| compound | symmetry | system | theory | remark | result |
|---|---|---|---|---|---|
| HfO2 | P42/nmc | (100) surface, ending in half a plane of HfO2 over HfO2, from the bulk band edges | r²SCAN | - | valence band maximum below the vacuum level 6.67 eV |
| La3GaO6 | Cmc21 | interstitial Ga, in the growth that favours it most | r2SCAN with HSE06 band edges | further charges may be stable | defect formation energy of the +3 charge state for E_F at the valence band edge -5.72 eV; defect formation energy of the +2 charge state for E_F at the valence band edge -2.57 eV; defect formation energy of the +1 charge state for E_F at the valence band edge 0.18 eV; defect formation energy of the 0 charge state for E_F at the valence band edge 4.34 eV; defect formation energy of the -1 charge state for E_F at the valence band edge 8.41 eV; defect formation energy of the -2 charge state for E_F at the valence band edge 12.44 eV |
| orthorhombic ZnSiN2 | Pna21 | Zn on Si's site | HSE | - | ZPL of the conduction-band-to-defect transition (initial charge state -1) 3.14 eV; structural relaxation energy after a defect of charge -1 captures an electron 0.56 eV; average vibrational quantum for electron capture by a centre of charge -1 75 meV; Huang–Rhys factor (lower bound) for electron capture in the -1 charge state 7.5; classical electron capture barrier for charge state -1 2.96 eV; photoluminescence peak energy for radiative recombination of a conduction-band electron with the defect in charge state -1 2.58 eV |
| TeO2 | P-1 | (10-1) surface, ending in O over Te, from the bulk band edges | HSE | - | valence band maximum below the vacuum level 6.49 eV |
| Dy2CuB8O16 | P21/c | neutral B vacancy, site 4e at 0.13 0.69 0.12, B-rich | r²SCAN | - | ΔE_f without atomic relaxation 11.01 eV; change in total magnetic moment excluding 4f moments 1 Bohr magnetons |
| Y₂ZnO₄ | C2/m, no. 12 | (100) facet, top layer O, then O and Y | r²SCAN | - | mean of the two principal surface stresses (tension positive) 1.9 N/m |
| Zr0.95Ce0.05O2 | P21/c | random alloy | HSE | - | calculated band gap including spin-orbit coupling 3.86 eV |
| 15R-zinc sulfide | - | (11-20) facet, top layer ZnS, then ZnS | r²SCAN | - | surface energy per unit area 0.51 J/m2 |
| Mg₄Ir₇As₆ | Im-3m, no. 229 | (111) facet, top layer 3 As, then Mg₄Ir₆ | r²SCAN | - | vacuum work function 4.30 eV |
| BaTi₄(PO₄)₆ | R-3, no. 148 | (10-14) facet, top layer Ti₂O₄, then O, from the bulk band edges | r²SCAN | - | valence band maximum below the vacuum level 7.90 eV |
| Cd0.5Mg0.5GeAs2 | I-42d | random alloy | r2SCAN+rVV10 | - | volume 24.7 A^3/atom |
| ordered Sr₀.₅Ca₀.₅CuAs | P-3m1, no. 164 | (0001) facet, top layer half a layer of Sr, then CuAs, from the bulk band edges | r²SCAN | The ionisation energy lies outside the usual range, so it may be wrong | valence band maximum below the vacuum level 1.76 eV |
| Zr₀.₆₂₅Hf₀.₃₇₅O₂ | P2₁/c, no. 14 | random solid solution | HSE | - | calculated band gap including spin-orbit coupling 5.31 eV; calculated direct band gap 5.37 eV; calculated band-gap bowing 0.34 eV |
| CaCN2 | R-3m | neutral C vacancy, C-rich | r²SCAN | - | defect formation energy 3.46 eV |
| BeZnSi₂P₄ | I-4, no. 82 | (001) facet, top layer half a layer of P, then BeSi, from the bulk band edges | r²SCAN | - | EA 4.51 eV |
| CuPt-ordered GaAs₀.₅P₀.₅ | - | (01-18) facet, top layer Ga₂AsP, then Ga₂AsP, from the bulk band edges | HSE | - | EA 3.54 eV |
| Bi₂ZnZrO₆ | R3, no. 146 | point defect Bi(Zn), at the allowed chemical potentials that minimize its formation energy | r2SCAN with HSE06 band edges | further charges may be stable | defect formation energy of the +1 charge state for E_F at the valence band edge -1.98 eV; defect formation energy of the 0 charge state for E_F at the valence band edge 1.45 eV; defect formation energy of the -1 charge state for E_F at the valence band edge 4.33 eV |
| C₁₆H₁₀AgClN₂O₄ | Pc, no. 7 | (010) facet, top layer O, then 2 H (out of C₂H₂N₂), 2 C (out of C₂H), ClO (out of C₂H₂ClO), C₂H₂O₂, C₂H₂ (out of C₂H₂ClO), H (out of C₂H), H, AgC₂, 2 C, C₂N₂ (out of C₂H₂N₂) and CH₂ | r2SCAN+rVV10 | - | calculated electronic band gap of the surface 1.73 eV |
| W2Se3S | P-6m2 | (0001) surface, ending in Se over W, Se, Se, W, Se and S, from the bulk band edges | r2SCAN+rVV10 | - | valence band maximum below the vacuum level 5.09 eV |
| ZnInAsTe | R3m | Fe on Zn's site | r2SCAN+rVV10 with HSE06 band edges | further charges may be stable | number of unpaired electrons per defect of charge +1 5; number of unpaired electrons per defect of charge 0 4 |
| normal spinel magnesium indium sulfide | - | point defect v(S) | DD-RSH-CAM | further charges may be stable | (0/+2) charge transition level above the VBM 2.39 eV; (0/+2) charge transition level below the CBM 0.94 eV |
| ordered Mg₀.₂₅Cd₀.₇₅Te | Amm2, no. 38 | (100) facet, top layer MgCdTe₂, then Cd₂Te₂, from the bulk band edges | r2SCAN+rVV10 | - | valence band maximum below the vacuum level 5.61 eV |
| bixbyite indium oxide | - | Hᵢ-W(In) complex | PBE0 | - | E_bind for W(In)⁺³ + Hᵢ⁺¹ ⇌ (W(In)–Hᵢ)⁺⁴ (positive if bound) -0.89 eV |
| Co₂MnSn | Fm-3m, no. 225 | point defect v(Sn)⁰, Sn-rich limit | r²SCAN | ends as Co on Sn's site beside a vacancy of Co | defect formation energy 1.30 eV |